First-principles data

formula & symmetry & system & method & remark & substitution energy [eV] \\
\hline
Ta$_{5}$As$_{2}$P$_{3}$ & P-6m2, hexagonal & germanium at the arsenic position, on 1 of 6 sublattice sites & r2SCAN+SOC & doubtful: it includes the strain energy of another functional's geometry & 1.30 \\
Ni$_{5}$Al$_{2}$Ge & C2/m, monoclinic & silicon at the aluminum position, on 1 of 8 sublattice sites & r2SCAN+rVV10 & doubtful: it includes the strain energy of another functional's geometry & 0.14 \\
MgZn$_{4}$Te$_{5}$ & I-4m2, tetragonal & cadmium at the zinc position (site 1 of 2), on 1 of 12 sublattice sites & HSE06 & doubtful: it includes the strain energy of another functional's geometry & 0.07 \\
Ag$_{4}$Cu$_{3}$Al & R3m, rhombohedral & gold at the silver position (site 1 of 4), on 1 of 16 sublattice sites & PET-MAD-S 1.6 (machine-learned potential) & - & -0.28 \\
MnCo$_{2}$Sn & Fm-3m, cubic & tungsten at the manganese position, on 1 of 8 sublattice sites & PBEsol & - & 0.84 \\
TiSi$_{2}$C$_{3}$ & P3m1, trigonal & gallium at the titanium position, on 1 of 9 sublattice sites & HSE06 & doubtful: it includes the strain energy of another functional's geometry & 2.78 \\
MgHgZn$_{2}$Te$_{4}$ & I-4, tetragonal & gallium at the zinc position (site 1 of 2), on 1 of 8 sublattice sites & r2SCAN+rVV10 & doubtful & 0.99 \\
Ba$_{2}$ZnO$_{3}$ & C2/c, monoclinic & cesium at the barium position (site 1 of 2), on 1 of 8 sublattice sites & SevenNet-l3i5 (machine-learned potential) & - & 3.35 \\